compound	case	theory	remark	oxygen-17 quadrupolar coupling C_Q [MHz]	EFG tensor asymmetry
a-InGaZnO₄ cooled at a rate of 270 × 10¹² K/s	O atom (bonded to 1 Ga and 3 Zn; 2.76 Å from the defect) at interstitial H (charge -1; as H on metal; nearest metals Zn at 1.6 Å, In at 1.9 Å, Zn at 2.9 Å, In at 3.1 Å and Ga at 3.2 Å)	DFT-r2SCAN	such values missed their lab check; a learned potential made the glass; usually not the lowest form at this charge	3.25	0.20